{"compound": "α-In2Se3 monolayer", "system": "relaxed from a polar start, fourfold metal below and sixfold above", "method": "r2SCAN+rVV10", "remark": "not checked against measurements; another form is lower than the polar one", "min. In-Se bond length (In CN 4) [Å]": 2.51, "distance from 4-coordinate In to its farthest Se neighbor [Å]": 2.64, "min. In-Se bond length (In CN 6) [Å]": 2.67, "distance from 6-coordinate In to its farthest Se neighbor [Å]": 2.87}